Computed values

- SnGe2Se3 (space group Cm): r²SCAN volume 25.2 Å³/atom
- LiBaGaP2 (space group I-4m2), -2% uniaxial strain along [001]: PBE+D3 volume 20.8 Å³/atom
- ZnBeSeTe (space group P3m1), ε_biax = -0.75% in the (0001) plane: PBE+D3(BJ) volume 21.9 Å³/atom
- InGa2Al3N6 (space group P3m1): PBEsol volume 11.6 Å³/atom